DFT (r2SCAN) predicts that Ti6PdGe (Pm-3, No. 200) has a mean Bader charge (Ti) of 0.71 e, a mean Bader charge (Pd) of -2.40 e and a mean Bader charge (Ge) of -1.84 e.
DFT (r2SCAN) predicts that LaCuO3 (Pm-3m, No. 221) has a mean Bader basin volume (La) of 17.2 Å³, a mean Bader basin volume (Cu) of 6.8 Å³ and a mean Bader basin volume (O) of 10.9 Å³.